{"formula": "CdZnI4", "sg": "P-4m2, #115", "xc": "HSE06+D3(BJ)", "computed widest gap near the Fermi level [eV]": 3.263, "computed gap between filled and empty levels [eV]": 3.263}
{"formula": "Mg2NbRh4In", "sg": "P4/mmm, #123", "case": "Au substituting for Rh, sublattice concentration 1/16", "xc": "r2SCAN", "lattice constant a [Å]": 4.395, "lattice constant c [Å]": 6.449, "mean distance from the doped site to its 14 nearest neighbours [Å]": 2.930, "change in volume per atom [%]": 1.125}
{"formula": "Cd2Zn2SSe3", "sg": "P3m1, #156", "xc": "AM05", "computed widest gap near the Fermi level [eV]": 0.991, "computed gap between filled and empty levels [eV]": 0.991}
{"formula": "Sr2IrN2", "sg": "I4/mmm, #139", "xc": "HSE06", "computed band gap [eV]": 0.0}
{"formula": "Y5AgSeS3", "sg": "Cm", "xc": "r2SCAN", "mean distance from Se to its 6 nearest neighbours [Å]": 2.893, "mean distance from S to its 6 nearest neighbours [Å]": 2.791}
{"formula": "MgCdS2", "sg": "R3m, #160", "case": "neutral Mg self-interstitial, 32-atom simulation cell", "xc": "DD-PBE0", "computed widest gap near the Fermi level [eV]": 1.516, "computed gap between filled and empty levels [eV]": 1.319}
{"formula": "ScBi3O6", "sg": "P21/c", "case": "(010) surface, 9.2 Å film", "xc": "HSE12s", "computed band gap [eV]": 3.3}
{"formula": "ScHf2Cu9", "sg": "C2/m, #12", "case": "Ag substituting for Cu (site 3 of 3), sublattice concentration 1/27", "xc": "HSE06", "density of states within about 0.4 eV of the Fermi level [states/eV per atom]": 0.601}